Simulation summary

[ωB97M-V/SMD//B3LYP-D4 with no outer waters] neutral complex [B(C₂H₄NO₂)(OH)₂] in water, tetrahedral, singlet, ligand bound by 1 amine N and 1 carboxyl O; ligand, in any protonation state: glycinate: B–O(carboxyl) Wiberg bond index = 0.65, WBI of the B–N bond to the ligand's amino group = 0.58, minimum B–OH Wiberg bond order = 0.88, max. WBI(B–OH) = 0.89
[ωB97M-V/SMD//B3LYP-D4 with no outer waters] [B(C₂H₃O₂)(OH)₃]− in water, tetrahedral, singlet, ligand bound by 1 carboxyl O; ligand, in any protonation state: acetate: B–O(carboxyl) Wiberg bond index = 0.57, minimum B–OH Wiberg bond order = 0.81, max. WBI(B–OH) = 0.83